Calculated properties

CuSF in P-1 | hybrid DFT (HSE06) | sizes of the largest moments within atomic spheres (Cu) 0.68 μB
CuNi2TeO6 in #1 | hybrid DFT (HSE06) | sizes of the largest moments within atomic spheres (Ni) 1.70 μB | sizes of the largest moments within atomic spheres (Cu) 0.77 μB